Calculated properties

At the DFT-r2SCAN level, Cs₂K₂OsO₄ in #12 shows an average volume per atom of 22.1 Å3/atom.